Calculated properties

Q: What does r²SCAN give for Ga5Sn [Cmmm]?
A: The number of 4s electrons per gallium atom in filled states is 1.3, the mean energy of the filled gallium 4s states measured from the Fermi level is -5.19 eV, the number of 4p electrons per gallium atom in filled states is 1.8, the mean energy of the filled gallium 4p states measured from the Fermi level is -4.30 eV, the number of 5s electrons per tin atom in filled states is 1.4 and the mean energy of the filled tin 5s states measured from the Fermi level is -6.47 eV.

Task: estimate the r²SCAN result for Pt$_8$CuGa$_2$ [C2/m].
Answer: imaginary part of the interband dielectric function at 0.5 eV 101, imaginary part of the interband dielectric function at 0.75 eV 62, imaginary part of the interband dielectric function at 1 eV 59, imaginary part of the interband dielectric function at 1.25 eV 48, imaginary part of the interband dielectric function at 1.5 eV 36 and imaginary part of the interband dielectric function at 2 eV 23

Task: estimate the r²SCAN result for MnPd$_2$Zn [I4/mmm].
Answer: volume-specific absorption cross-section σ$_{abs}$/V of a small sphere in H₂O (400–700 nm) 13 μm²/μm³ and volume-specific absorption cross-section σ$_{abs}$/V of a small sphere in H₂O (700–1350 nm) 3.5 μm²/μm³

Q: What does r²SCAN give for YNiSi$_2$ [R-3m]?
A: The average net Bader charge per Y atom is 1.64 e, the average net Bader charge per Ni atom is -0.85 e and the average net Bader charge per Si atom is -0.39 e.

Task: estimate the r2SCAN+rVV10 result for BaCdSb [C2/m].
Answer: electron effective mass along b 0.20 m_e, electron mass 7° off the [10−1] direction 0.34 m_e and electron effective mass along a direction 22° from the reciprocal axis c* 1.6 m_e

Task: estimate the r²SCAN result for Ce$_4$O$_4$S$_3$ [Pbam].
Answer: plasma frequency 0.41 eV, √⟨v_F²⟩ 0.30 ×10⁵ m/s, ρ$_0$ × λ 99.9 ×10⁻¹⁶ Ω m², smallest principal plasma frequency 0.14 eV, maximum plasma frequency 0.52 eV and best-axis ρλ 69.4 ×10⁻¹⁶ Ω m²

Task: estimate the r²SCAN result for Sr$_2$Ni$_2$In$_3$ [C2/m].
Answer: number of 3d electrons per nickel atom in filled states 9.0, mean energy of the filled nickel 3d states measured from the Fermi level -1.46 eV, number of 5s electrons per indium atom in filled states 1.3, mean energy of the filled indium 5s states measured from the Fermi level -5.68 eV, number of 5p electrons per indium atom in filled states 2.6 and mean energy of the filled indium 5p states measured from the Fermi level -2.49 eV

Task: estimate the r²SCAN result for AcUN3 [Pm-3m].
Answer: closest U–N contact distance 2.15 Å and closest Ac–N contact distance 3.05 Å

Q: What does r²SCAN give for SrIrTeO6 [P-31c]?
A: The mean atomic volume is 14.3 Å³ per atom.

Q: What does r²SCAN give for Ba6Sr5Mg [Immm]?
A: The mass density is 3.06 g/cm^3.

Q: What does r²SCAN give for CaIr$_2$Ge$_4$ [Pnma]?
A: The plasma frequency is 3.72 eV, the √⟨v_F²⟩ is 5.72 ×10⁵ m/s, the ρ$_0$ × λ is 21.9 ×10⁻¹⁶ Ω m², the smallest principal plasma frequency is 1.88 eV, the maximum plasma frequency is 5.74 eV and the best-axis ρλ is 9.97 ×10⁻¹⁶ Ω m².

Task: estimate the r²SCAN result for CaMgPtGa [C2/m].
Answer: calcium electric field gradient (V$_{zz}$) 3.09 ×10²¹ V/m², Ca-site field-gradient asymmetry parameter 0.92, magnitude of the Ca quadrupole coupling constant 3.04 MHz, highest ν$_{NQR}$(Ca) 0.593 MHz, magnesium electric field gradient (V$_{zz}$) 1.85 ×10²¹ V/m² and Mg-site field-gradient asymmetry parameter 0.70

Task: estimate the r2SCAN shifted to the HSE06 gap result for KHfON [Pca2$_1$].
Answer: lowest photon energy with direct absorption coefficient α$_{dir}$ ≥ 1 μm⁻¹ 4.90 eV, calculated absorption onset energy minus bandgap 0.60 eV, lowest photon energy with direct absorption coefficient α$_{dir}$ ≥ 10 μm⁻¹ 5.13 eV, direct-transition absorption coefficient α(589 nm) 0.00 per μm and ideal solar cell efficiency η (thickness L = 0.5 μm, direct absorption) 0.0 %

Task: estimate the r²SCAN result for Sr$_2$Au$_2$Ga$_3$ [C2/m].
Answer: imaginary part of the interband dielectric function at 0.5 eV 75, imaginary part of the interband dielectric function at 0.75 eV 48, imaginary part of the interband dielectric function at 1 eV 29, imaginary part of the interband dielectric function at 1.25 eV 20, imaginary part of the interband dielectric function at 1.5 eV 17 and imaginary part of the interband dielectric function at 2 eV 13

Task: estimate the r²SCAN result for SrPdPtIn$_2$ [P4/nmm].
Answer: number of 5p electrons per indium atom in filled states 2.2 and mean energy of the filled indium 5p states measured from the Fermi level -2.75 eV

Q: What does r²SCAN give for Mn$_2$Pd$_8$S [P4/mmm]?
A: The manganese electric field gradient (V$_{zz}$) is -0.03 ×10²¹ V/m².